First-principles data

[HSE06 on r2SCAN geometries] a-InGaZnO (In:Ga:Zn = 4:1:1), O atom (bonded to 4 In at 2.07 to 2.36 Å), defect-free quenched configuration #5 (remark: such values missed their lab check; a learned potential made the glass): ¹⁷O quadrupole coupling C_Q (eQV_zz/h) = 2.87 MHz
[LAK on r2SCAN geometries] a-InGaZnO (In:Ga:Zn = 2:1:2), O atom (of a hydroxyl; neighbours Zn at 2.03 Å (which has 4 O), In at 2.08 Å (5 O); H at 0.973 Å; 0.97 Å from the defect) at an O vacancy holding two H (charge +2; as one H on metal and a hydroxyl; the missing O was bonded to 2 In and 1 Zn; nearest metals In at 1.8 Å, Zn at 2.5 Å, Zn at 2.7 Å, In at 2.8 Å and Zn at 3.2 Å) (remark: such values missed their lab check; a learned potential made the glass; the structure isn't a minimum in HSE06; includes a lasting rearrangement of the glass; the sign means little, as η is near 1): ¹⁷O quadrupole coupling C_Q (eQV_zz/h) = 6.37 MHz, asymmetry parameter of the nuclear quadrupole interaction = 0.96
[LAK on r2SCAN geometries] indium gallium oxide (amorphous, 1 In per 2 Ga), O atom (bonded to 1 In and 2 Ga; 3.63 Å from the defect) at interstitial H (charge +1; as a hydroxyl; nearest metals Ga at 2.3 Å, Ga at 2.4 Å, In at 2.8 Å, Ga at 3.0 Å and Ga at 3.0 Å) (remark: such values missed their lab check; a learned potential made the glass): ¹⁷O quadrupole coupling C_Q (eQV_zz/h) = 3.71 MHz
[LAK on r2SCAN geometries] gallium zinc oxide (amorphous, 2 Ga per 1 Zn), O atom (bonded to 2 Ga and 1 Zn; 2.95 Å from the defect) at an O vacancy holding one H (charge +1; as H on metal; the missing O was bonded to 3 Ga; nearest metals Ga at 1.8 Å, Ga at 1.9 Å, Ga at 2.9 Å, Ga at 3.5 Å and Zn at 3.5 Å) (remark: such values missed their lab check; a learned potential made the glass): ¹⁷O quadrupole coupling C_Q (eQV_zz/h) = 5.67 MHz
[r2SCAN] a-InGaZnO (In:Ga:Zn = 1:3:2), O atom (bonded to 2 Ga and 1 Zn at 1.82 to 1.95 Å), defect-free quenched configuration #8 (remark: such values missed their lab check; a learned potential made the glass): ¹⁷O quadrupole coupling C_Q (eQV_zz/h) = 4.54 MHz, asymmetry parameter of the nuclear quadrupole interaction = 0.76
[HSE06 on r2SCAN geometries] indium gallium oxide (amorphous, 1 In per 5 Ga), O atom (bonded to 3 Ga at 1.87 to 1.90 Å), defect-free quenched configuration #7 (remark: such values missed their lab check; a learned potential made the glass): ¹⁷O quadrupole coupling C_Q (eQV_zz/h) = 6.79 MHz
[HSE06 on r2SCAN geometries] gallium zinc oxide (amorphous, 1 Ga per 5 Zn), O atom (of a hydroxyl; neighbours Ga at 1.90 Å (which has 4 O), Zn at 2.19 Å (4 O), Zn at 2.41 Å (4 O); H at 0.991 Å; 0.99 Å from the defect) at interstitial H (charge +1; as a hydroxyl; nearest metals Zn at 2.4 Å, Ga at 2.5 Å, Zn at 2.6 Å, Zn at 2.6 Å and Zn at 2.8 Å) (remark: such values missed their lab check; a learned potential made the glass; includes a lasting rearrangement of the glass): ¹⁷O quadrupole coupling C_Q (eQV_zz/h) = -4.93 MHz, asymmetry parameter of the nuclear quadrupole interaction = 0.43
[HSE06 on r2SCAN geometries] a-InGaZnO (In:Ga:Zn = 10:1:1), O atom (bonded to 3 In at 2.06 to 2.15 Å), defect-free quenched configuration #5 (remark: such values missed their lab check; a learned potential made the glass): ¹⁷O quadrupole coupling C_Q (eQV_zz/h) = 5.67 MHz
[LAK on r2SCAN geometries] indium gallium oxide (amorphous, 2 In per 1 Ga), O atom (bonded to 2 In and 1 Ga; 2.79 Å from the defect) at interstitial H (charge -1; as a hydroxyl; nearest metals Ga at 2.3 Å, Ga at 2.4 Å, In at 2.6 Å, In at 2.8 Å and Ga at 3.0 Å) (remark: such values missed their lab check; a learned potential made the glass; it may ionize in a larger cell; metals trap two of the electrons, and in HSE06 such forms are almost never as stable as charge +1; includes a lasting rearrangement of the glass): ¹⁷O quadrupole coupling C_Q (eQV_zz/h) = 5.02 MHz
[r2SCAN] amorphous In-Ga-Zn oxide (In:Ga:Zn = 1:1:2), O atom (bonded to 1 Ga and 2 Zn; 2.92 Å from the defect) at an O vacancy holding one H (charge +1; as H on metal; the missing O was bonded to 1 Ga and 2 Zn; nearest metals Ga at 1.9 Å, Zn at 1.9 Å, Zn at 2.5 Å, Ga at 3.3 Å and Zn at 3.4 Å) (remark: such values missed their lab check; a learned potential made the glass): ¹⁷O quadrupole coupling C_Q (eQV_zz/h) = 4.05 MHz, asymmetry parameter of the nuclear quadrupole interaction = 0.42
[r2SCAN] Ga2O3 in the amorphous state, O atom (bonded to 3 Ga at 1.84 to 1.94 Å), defect-free quenched configuration #8 (remark: such values missed their lab check; a learned potential made the glass): ¹⁷O quadrupole coupling C_Q (eQV_zz/h) = 6.26 MHz, asymmetry parameter of the nuclear quadrupole interaction = 0.38
[HSE06 on r2SCAN geometries] gallium zinc oxide (amorphous, 1 Ga per 2 Zn), O atom (bonded to 1 Ga and 2 Zn at 1.81 to 1.91 Å), defect-free quenched configuration #5 (remark: such values missed their lab check; a learned potential made the glass): ¹⁷O quadrupole coupling C_Q (eQV_zz/h) = 4.86 MHz